Crystal  System  Method  Remark  Result
nitrogen vacancy near the Si3N4/Si(111) interface  3-coordinated site (all Si) in amorphous Si3N4, 3.6 Å away from interface 2  HSE06  one site in one model; the carrier is trapped on other atoms nearby; this method missed its lab check  isotropic 29Si hyperfine parameter at the most spin-polarized atom in charge state +2 -1083.2 MHz
H interstitial close to the Si(001)/Al2O3 interface  7.9 Å into the Si from interface 2, the lower (001) face of Si against Al2O3, bonded to 2 Si at charge +1, bonded to 1 Si at charge -1  HSE06  one site in one model; this method missed its lab check  isotropic 29Si hyperfine parameter at the most spin-polarized atom in charge state 0 -141.8 MHz
near-interface C–H complex (C on the Si site) in SiO2/Si(001)  in the silicon, 3.8 Å away from interface 1  HSE06  one site in one model; this method missed its lab check  isotropic 29Si hyperfine parameter at the most spin-polarized atom in charge state 0 -154.0 MHz
V_O centre in the near-interface region of the SiO2/4H-SiC(11-20) system  2-coordinated site (all Si) in amorphous SiO2, 4.9 Å away from interface 1  HSE06  one site in one model; this method missed its lab check  isotropic 29Si hyperfine parameter at the most spin-polarized atom in charge state +1 -1119.1 MHz
interstitial H near the interface of HfO2/SiO2 on Si0.75Ge0.25(001) strained to Si  0.4 Å into the Si0.75Ge0.25 from interface 4, the lower (001) face of Si0.75Ge0.25 against SiO2, bonded to 2 Si at charge +1, bonded to 1 Si at charge -1  HSE06  one site in one model; this method missed its lab check  isotropic 29Si hyperfine parameter at the most spin-polarized atom in charge state 0 -221.0 MHz
N vacancy near the interface of Si3N4 on polar Al0.25Ga0.75N surfaces  N-face (000-1) Al0.25Ga0.75N/a-Si3N4 interface 2, site 2.3 Å into the Si3N4, bonded to 3 Si  HSE06  one site in one model; the defect moves or rebonds away from this site; this method missed its lab check  isotropic 29Si hyperfine parameter at the most spin-polarized atom in charge state +2 -894.9 MHz
V_Si near the interface of Si0.75Ge0.25 grown pseudomorphically on Si(001)  interface 1, 2.1 Å into Si0.75Ge0.25, 4×Si coordination  HSE06  one site in one model; this method missed its lab check  isotropic 29Si hyperfine parameter at the most spin-polarized atom in charge state +1 -229.6 MHz
V_O with added F near the a-HfO2/a-SiO2 interface  0.3 Å from interface 1 on the amorphous HfO2 side  HSE06  one site in one model; this method missed its lab check  isotropic 29Si hyperfine parameter at the most spin-polarized atom in charge state 0 -922.0 MHz
Si_i point defect near the SiO2-on-Si3N4 interface  6.6 Å into the amorphous Si3N4 from interface 2, bonded to 4 N at charge +4, bonded to 1 H + 2 N + 1 Si at charge -2  HSE06  one site in one model; this method missed its lab check  isotropic 29Si hyperfine parameter at the most spin-polarized atom in charge state -1 -421.3 MHz
H interstitial close to the Si(001)/Si4O5N2 interface  0.9 Å deep in the Si from interface 1, bonds to 1 N at charge +1 vs. 1 Si at charge -1  HSE06  one site in one model; this method missed its lab check  isotropic 29Si hyperfine parameter at the most spin-polarized atom in charge state 0 -219.7 MHz
O vacancy plus 2 H near the a-SiO2/a-InGaZnO4 heterointerface, model 2  1.7 Å from interface 1 on the amorphous SiO2 side  HSE06  one site in one model; the passivant doesn't stay bonded at the defect; its depth differs with its charge; this method missed its lab check  isotropic 29Si hyperfine parameter at the most spin-polarized atom in charge state +3 -316.7 MHz
Si vacancy defect near the (001) Si/HfO2 interface  0.3 Å into the Si from interface 1, the upper (001) face of Si against HfO2, at a site bonded to 2 O + 2 Si  HSE06  one site in one model; this method missed its lab check  isotropic 29Si hyperfine parameter at the most spin-polarized atom in charge state -1 -224.9 MHz
O vacancy near the SiO2/strained-Si0.75Ge0.25(001) interface, strain set by Si  2-coordinated site (all Si) in amorphous SiO2, 0.7 Å away from interface 2  HSE06  one site in one model; this method missed its lab check  isotropic 29Si hyperfine parameter at the most spin-polarized atom in charge state +1 -409.3 MHz
near-interface Si dangling bond (back bonds: 2 Si, 1 O) in a HfO2/SiO2/Si(001) stack  0.6 Å below the upper SiO2/Si(001) interface (interface 1), in the Si  HSE06  one site in one model; this method missed its lab check  isotropic 29Si hyperfine parameter at the most spin-polarized atom in charge state 0 -464.3 MHz
a Si dangling bond (backed by two Si and one O) near the interface of Al2O3/SiO2 on Si(001)  0.6 Å into the Si from interface 1, the upper (001) face of Si against SiO2  HSE06  one site in one model; this method missed its lab check  isotropic 29Si hyperfine parameter at the most spin-polarized atom in charge state 0 -452.4 MHz
O vacancy near the interface of Hf0.5Zr0.5O2/SiO2 on the (001) surface of Si  1.7 Å into the amorphous SiO2 from interface 3, the second interface of SiO2 with Hf0.5Zr0.5O2, at a site bonded to 2 Si  HSE06  one site in one model; this method missed its lab check  isotropic 29Si hyperfine parameter at the most spin-polarized atom in charge state +1 -1147.2 MHz